a-InGaZnO$_{4}$ model prepared by cooling at 3 K/ps, Ga atom (bonded to 4 O; to 5 O without the defect; 3.14 Å from the defect) at an O vacancy (charge 0; the missing O was bonded to 1 In, 1 Ga and 2 Zn; nearest metals Zn at 1.4 Å, Zn at 1.7 Å, In at 2.3 Å, Ga at 2.7 Å and Ga at 3.1 Å) by r2SCAN (remark: not checked against measurements; a learned potential made the glass; includes a lasting rearrangement of the glass; with the core hole its sign may differ) => initial-state Ga 1s binding-energy shift (relative to its element's mean in the defect-free film) 0.30 eV, initial-state Ga 1s binding-energy shift (relative to the same atom without the defect) 0.27 eV